Computed values

SrCd2Au2Al2 [R-3m] | PBEsol | bulk elastic modulus: 69 GPa
Hf4GaGeC2 [No. 187] | MACE-MPA-0 (machine-learned potential) | bulk elastic modulus: 147 GPa
In6P3NSb2 [No. 156] | PET-MAD-S 1.6 (machine-learned potential) | bulk elastic modulus: 59 GPa
ordered MnIr2In0.5Al0.5 [No. 123] | PBEsol | bulk elastic modulus: 235 GPa